orthorhombic ruthenium diboride, [001]–[100] shear strain: +1.5%
functional: LDA
density of states within about 0.2 eV of the Fermi level: 0.215 states/eV per atom
energy relative to the unstrained cell: 0.604 meV/atom
shear stress: 1.466 GPa

ZrNb3C2N2 in P3m1, trigonal
functional: r²SCAN+SOC
volume: 11.6 Å³/atom

K2LiAs in R3m, rhombohedral, lattice parameters set to K2LiP values
functional: HSE06
remark: doubtful: it relaxed to a cell whose proportions differ from the given one's by over 8%
calculated smallest direct gap: 0.473 eV

RbLiZnF6 in P312, trigonal, uniaxial strain ∥ [0001]: +1.5%
functional: HSE06
lowest optical phonon at the zone centre (negative if imaginary): -440.6 cm⁻¹

wolframite-type ScTaO4 in P2/c, +1% uniaxial strain along [100]
functional: r2SCAN
static dielectric constant: 22.4

PdAu3 in I4/mmm, tetragonal
functional: LDA
volume: 16.0 Å³/atom

RbKCa2As2 in P4mm, tetragonal
functional: HSE06
remark: doubtful
hole mass (harmonic mean over directions): 1.236 m_e

Sr2ScAg3 in P4/mmm
functional: PBEsol
bulk modulus: 46 GPa